Simulation summary

α-cristobalite SiO2(101) surface with 4.9 single silanol groups per nm², Sr atom (bonded to 10 C, and to 2 O of the surface) of intact adsorbed Sr(C5Me5)2, at a coverage of 0.61/nm² by r2SCAN ΔSCF on r2SCAN+rVV10 geometries (remark: its lab check passed, but had no case like this; its calibration, in a metal, may not carry over; at best metastable, as a reacted form is lower) => Sr 3d5/2 core-level binding energy (CLBE, from the surface's pre-adsorption vacuum level, aligned to one measured peak) 138.42 eV